Simulation summary

## MgMnF4 in P21/c
HSE06 hybrid DFT results
computed widest gap near the Fermi level: 5.538 eV
computed gap between filled and empty levels: 5.538 eV
largest spin moment on one atom: 4.448 μB

## B2 ScZn, Ga substituting for Zn (Ga_{Zn}), 1 of 16 replaced
DFT-LDA results
density of states within about 0.4 eV of the Fermi level: 0.872 states/eV per atom

## SrCu2Se2 in P-3m1, (11-20) surface, 4.1 Å thick
WC results
ionization energy: 3.81 eV

## YScAl2N4 in R3m, (11-20) surface, 4.7 Å thick
r2SCAN+SOC results
ionization energy: 3.82 eV

## ordered MoS1.75Te0.25 in P3m1, neutral Mo monovacancy (V_{Mo}) (site 4 of 4), 36-atom host supercell
rVV10 results
remark: doubtful
net spin moment of the cell: 0.319 μB
largest spin moment on one atom: 0.077 μB

## NiAsO4 in I41md, (100) surface, 9.3 Å thick
HISS results
remark: doubtful: it includes the strain energy of another functional's geometry
surface energy: 0.71 J/m²

## La2SbSe in P4/mmm, neutral La monovacancy (V_{La}) (next to 2 Sb and 4 Se), 32-atom host supercell
r2SCAN meta-GGA results
mean outward shift of the defect site's first shell of neighbours: 0.070 Å
largest shift of a host atom: 0.125 Å

## Ni5PdSi3 in Amm2
HSEsol results
remark: doubtful: the cell and its end members may not have kept one structure
energy of mixing from Pd2Si and Ni2Si in the P-62m structure: 46.97 meV/atom

## Pb2Sn2SeTe3 in Cm
r2SCAN meta-GGA results
computed band gap: 0.37 eV

## hexagonal CrSi2, Au substituting for Si (Au_{Si}), 1 of 18 replaced
DFT (PBEsol) results
remark: doubtful: the moment doesn't fit the electron count, so bands are partly filled on this k-mesh
net spin moment of the cell: 0.674 μB
largest spin moment on one atom: 0.156 μB

## LuF3 in Pm-3m, neutral F monovacancy (V_{F}), 32-atom host supercell
DFT (PBEsol) results
remark: doubtful: the result may have an error that comes from the set-up or the analysis
largest spin moment on one atom: 0.044 μB

## Ru4Pt3 in I4/mmm, (110) surface, 5.7 Å film
r2SCAN meta-GGA results
work function: 5.11 eV

## In2AuCoSb2 in R-3m, (11-20) surface, 8.9 Å film
HSE06 hybrid DFT results
density of states within about 0.2 eV of the Fermi level: 0.366 states/eV per atom

## InAl2As2Sb in I-4m2, (100) surface, 10.6 Å thick
HSE03 results
computed band gap: 1.01 eV

## ordered In0.8Al0.2P0.4As0.6 in Imm2, neutral In on the As site (In_{As}) (site 3 of 3), 30-atom host supercell
HSE06 hybrid DFT results
computed widest gap near the Fermi level: 0.200 eV
computed gap between filled and empty levels: 0.000 eV

## SrPtO3 in Cmcm, neutral H at an interstitial site (H_{i}), 30-atom host supercell
HSE06 hybrid DFT results
computed widest gap near the Fermi level: 1.279 eV
computed gap between filled and empty levels: 0.797 eV
net spin moment of the cell: 1 μB
largest spin moment on one atom: 0.305 μB

## Ga3BP4 in Amm2
r2SCAN-L results
formation energy: -0.24 eV per atom

## ordered Cd0.2Hg0.8Se0.4Te0.6 in R3m, (11-20) surface, 9.0 Å thick
r2SCAN meta-GGA results
remark: doubtful: the cells may differ in a second way, such as a distortion that only some of them made, so their differences needn't come from the stated change
ionization energy: 5.36 eV

## Gd3Ni3AlGa2 in Amm2
r2SCAN meta-GGA results
density of states within about 0.4 eV of the Fermi level: 0.656 states/eV per atom
spin polarisation near the Fermi level: 3.25 %
largest spin moment on one atom: 6.887 μB

## GaAl3N4 in P-4m2, neutral Al vacancy (site 2 of 2), 32-atom cell, from the pure elements
DFT (PBEsol) results
formation energy: 8.45 eV

## KLaZr2O6 in C2/m
r2SCAN meta-GGA results
formation energy: -3.39 eV per atom

## FeAl6 in Cmcm
vdW-DF3-opt1 results
density of states within about 0.4 eV of the Fermi level: 0.339 states/eV per atom

## ordered ScP0.5Sb0.5 in C2/m
HSEsol+SOC results
volume: 21.1 Å³ per atom

## GdC2 in I4/mmm
MACE-MPA-0 (machine-learned potential) results
volume: 14.6 Å³ per atom

## Ni3Sb in Pm-3n, neutral Ni vacancy, 32-atom cell
DFT (PBEsol) results
remark: doubtful: the average over energy may be far from the value at the Fermi level itself, and can even change the other way
density of states within about 0.4 eV of the Fermi level: 1.141 states/eV per atom

## Y2CoNi3Si2Ge2 in I212121
r2SCAN meta-GGA results
mean distance from Si to its 4 nearest neighbours: 2.319 Å

## YScPd2 in Fm-3m, neutral Pd on the Y site (Pd_{Y}), 32-atom host supercell
OFR2 results
density of states within about 0.4 eV of the Fermi level: 0.624 states/eV per atom

## Sr3Nb2O7 in I4/mmm, neutral O monovacancy (V_{O}) (site 1 of 3), 24-atom cell, chemical potentials of the pure elements
r2SCAN+D3(BJ)-ATM results
formation energy: 6.99 eV

## Cs2ThH2S4 in P-1
HSE06 hybrid DFT results
lattice constant a: 4.145 Å
lattice constant b: 7.698 Å
lattice constant c: 9.238 Å
density: 3.975 g/cm³
mean distance to the nearest neighbour: 2.239 Å
shortest distance between two atoms: 1.347 Å

## Y4ScSb5 in I4/m, (100) surface, 19.1 Å thick
BEEF-vdW results
density of states within about 0.2 eV of the Fermi level: 0.129 states/eV per atom

## K2BaCd2Te4 in C2/m, (010) surface, 9.2 Å thick
PBEsol+D3(BJ) results
computed smallest direct gap: 0.942 eV

## cubic perovskite KTaO3, neutral O self-interstitial (O_{i}), 40-atom cell, chemical potentials of the pure elements
HSE06 hybrid DFT results
remark: doubtful: it includes the strain energy of another functional's geometry
formation energy: 2.27 eV